Simulation summary

[r²SCAN on r²SCAN+rVV10 geometries] substrate-free HfO2 film with a thickness of 6 cation layers, cut parallel to the (001) plane of the polar Pca21 crystal, polar axis along c, clean surfaces, labeled by the as-cut polarization (remark: not checked against measurements; the film left that phase as it relaxed, and what it became depends on the search): excess energy per surface area (mean of both faces, relative to the crystal) = 1.570 J/m², energy relative to the bulk monoclinic (P21/c) phase = 489.5 meV per cation, vacuum level at the polarization's positive face minus that at its negative face = 0.00 eV